| crystal | space group | case | functional | remark | result | measured |
|---|---|---|---|---|---|---|
| Ti₃Al | #59 | (100)-oriented surface, 9.2 Å film | r²SCAN | - | mean NN distance 2.727 Å; distance between the top and bottom atomic planes of the slab 7.030 Å; shortest interatomic distance 2.648 Å | - |
| ZrFeSb | #186 | (11-20)-oriented surface, 10.8 Å film | r2SCAN+rVV10 | - | workfunction 4.04 eV | - |
| Rb₅NaO₂Te | #123 | As_Te center, 1 in 4 | AM05 | - | net spin magnetization integrated over the cell 1 μB; largest local magnetic moment (spin contribution) 0.298 μB | - |
| Ag2Cu2Al | P3m1 | - | r²SCAN | - | E_f 0.04 eV per atom | - |
| LaRhGa₄Ge₂ | #123 | - | HSE06 | - | bulk modulus 93 GPa | - |
| TaRu3Ge2 | - | (101) film, about 11 Å thick (on the ordered crystal's own axes) | SCAN+rVV10 | - | near-Fermi-level density of states (DOS, window half-width ≈ 0.2 eV) 0.469 states/eV per atom | - |
| AgInSn | #216 | (110)-oriented surface, 7.0 Å film | WC | - | near-Fermi-level density of states (DOS, window half-width ≈ 0.2 eV) 0.650 states/eV per atom | - |
| Zr₂C | #164 | neutral Zrᵢ center, 27-atom cell, C-rich | LDA | doubtful: it includes the strain energy of another functional's geometry | E_form 4.64 eV | - |
| Sc₄RuZnGa₂ | #166 | (10-10)-oriented surface, 4.0 Å film | r²SCAN | - | surface energy 1.59 J m⁻² | - |
| Mg₂PbMnO₆ | #146 | Li_Mg center (site 1 of 2), 1 in 8 | GGA-PBEsol | - | substitution energy 2.97 eV | - |
| Ta3NbCo12 | P-6m2 | - | MS-PBEl | - | near-Fermi-level density of states (DOS, window half-width ≈ 0.4 eV) 0.796 states/eV per atom | - |
| Sr2NiCu | P63/mmc | - | r²SCAN | - | average volume per atom 30.0 Å^3/atom | - |
| BaGe3Se4 | Pm | neutral Se vacancy (site 4 of 4), 32-atom cell | HSE06 | - | mean radial displacement of the defect's first coordination shell (positive outward) -0.379 Å; max. displacement of host atoms 0.593 Å | - |
| B₄P₂AsSb | #160 | neutral V_Sb center, 72-atom cell | HSE06 | - | calculated maximum bandgap in the neighbourhood of the Fermi energy 0.451 eV; calculated E_LUMO − E_HOMO 0.451 eV; net spin magnetization integrated over the cell 1 μB; largest local magnetic moment (spin contribution) 0.372 μB | - |
| Nb4Mo3Ru2 | P-3m1 | - | PET-OMat-S (machine-learned potential) | without LO-TO splitting | ω_max(Γ) 226 cm^-1 | - |
| Ta₄Nb₂C₃ | #157 | neutral Nbᵢ center, 27-atom cell | HSE06 | - | near-Fermi-level density of states (DOS, window half-width ≈ 0.4 eV) 0.316 states/eV per atom | - |
| BaGa | I4/mmm | (100) surface, 11.0 Å film | rVV10+SOC | - | workfunction 3.32 eV | - |
| KAuSeS | #87 | - | SCAN | doubtful: it includes the strain energy of another functional's geometry | E_f -0.75 eV per atom | - |
| MgScCu₄ | #216 | Ag_Mg center, 25% Ag | LDA | - | near-Fermi-level density of states (DOS, window half-width ≈ 0.4 eV) 0.509 states/eV per atom | - |
| cubic Gd₂O₃ | - | P_O center, 1 in 24 | HISS | - | calculated E_LUMO − E_HOMO 2.360 eV; net spin magnetization integrated over the cell 113 μB; largest local magnetic moment (spin contribution) 6.936 μB | - |
| NaCu₂N | #123 | - | HSE06 | - | calculated band gap Eg 0.30 eV | - |
| Mg2HgS3 | Fdd2 | Sb substituting for Hg, 1 in 4 | r²SCAN | - | net spin magnetization integrated over the cell 1 μB; largest local magnetic moment (spin contribution) 0.312 μB | - |
| CaCo₂B₂N | #139 | (100)-oriented surface, 5.1 Å film | HSE06 | - | near-Fermi-level density of states (DOS, window half-width ≈ 0.2 eV) 0.206 states/eV per atom; spin polarisation of the electronic states near the Fermi level 45.58 %; largest local magnetic moment (spin contribution) 1.787 μB | - |
| Ti₂TeSe₆ | - | Sb_Te center in a sheet, 1 in 5 | HSE06 | doubtful | workfunction 5.90 eV | - |
| ZrSe3 | P21/m | Pt substituting for Zr, 25% Pt | HSE06 | - | calculated maximum bandgap in the neighbourhood of the Fermi energy 0.358 eV; calculated E_LUMO − E_HOMO 0.358 eV | undoped ZrSe3 (ZrSe3 type, P21/m): optical gap 1.25 eV |
| Zr4InC2S | P-6m2 | (11-20) surface, 8.4 Å film | r²SCAN | - | workfunction 3.07 eV | - |
| Au₂Cu | #62 | (100)-oriented surface, 8.3 Å film | HSE06 | - | calculated band gap Eg 0.00 eV | - |
| CaAgRhH₆ | #216 | Na_Ca center, 1 in 8 | r2SCAN0 | - | calculated E_LUMO − E_HOMO 0.000 eV | - |
| AlSiP₃ | #62 | (100)-oriented surface, 5.9 Å film | SCAN | doubtful: it includes the strain energy of another functional's geometry | surface energy 0.59 J m⁻² | - |
| Li | - | (0001)-oriented film, about 15 Å thick, with Mg for the outermost Li | LDA | - | calculated band gap Eg 0.00 eV | - |
| BaSc₂As₂ | #139 | - | GGA-PBEsol | - | average volume per atom 25.8 Å^3/atom | - |
| Nb₄AuZnC₂ | #187 | neutral Zn_Au center, 32-atom cell | r2SCAN+SOC | - | near-Fermi-level density of states (DOS, window half-width ≈ 0.4 eV) 0.447 states/eV per atom | - |